DFT results

crystal & case & theory & remark & result \\
\hline
bare W(110) & reaction C4H9* + H2O → C4H10 + OH* at a full inhibitor layer of butanethiol (bound by BuSH → C4H9* + S* + ½ H2; 2.7 per nm²), 1.48 nm² cell, gas at 10 Pa & transition-state theory on optB88-vdW//r2SCAN+rVV10 & r2SCAN+rVV10 missed its lab check on layers' densities and losses & log k$_b$ (base 10, backward reaction, s⁻¹) at 250 °C -2.1; activation energy from the local Arrhenius slope for gaseous product desorption at 250 °C 0.49 eV; log10[k$_{des}$(product) (s⁻¹)] at 250 °C 11.3; log10 γ (γ = reaction probability per collision) at 250 °C -6.6 \\
clean Ru(0001) & reaction C5H14NSi* + H2 → SiMe3(NMe2) + H* at a full inhibitor layer of (dimethylamino)trimethylsilane (bound by SiMe3(NMe2) → SiC5H14N* + ½ H2; 1.9 per nm²), 1.57 nm² cell, gas at 10 Pa & transition-state theory on optB88-vdW//r2SCAN+rVV10 & r2SCAN+rVV10 missed its lab check on layers' densities and losses; a barrierless path may exist & log k$_b$ (base 10, backward reaction, s⁻¹) at 250 °C 7.3; log10 γ (γ = reaction probability per collision) at 250 °C -2.8 \\